First-principles data

orthorhombic Hf2Sb3Te(310) surface in Pnnm, No. 58 | r2SCAN+rVV10 | E_vac − EF: 4.3 eV
hexagonal AlPrPt in P-62m, No. 189 | r²SCAN (remark: 4f moments left out) | magnetic moment per atom: 0.0 μ_B/atom
tetragonal Ga2Pd2Sr in P4/nmm, No. 129 | r²SCAN | volume: 20 A^3/atom
Chevrel-phase Mo3Te4(01-12) surface | r²SCAN | surface energy γ: 0.4 J/m²
monoclinic Cu2Ga2SSe3 in C2, No. 5 | r2SCAN+rVV10 | highest AO figure of merit for longitudinal acoustic waves: 54.90 10⁻¹⁵ s³/kg | Brillouin figure (n⁷p²/ρv)_max: 646.2 10⁻⁹ m² s/kg | orientation-averaged dn/dp: -15.47 10⁻³ per GPa | maximum stress-optic coefficient: 35.44 per TPa
orthorhombic AuPd2Zr2(010) surface in Cmcm, No. 63 | r²SCAN | E_vac − EF: 4.1 eV
Cs4MgCl6 in R-3c | HSE | computed minimum vertical gap between the valence and conduction bands: 6.06 eV | computed fundamental gap including spin–orbit effects: 6.00 eV
orthorhombic As4SY5 in Immm, No. 71 | r²SCAN | volume: 24 A^3/atom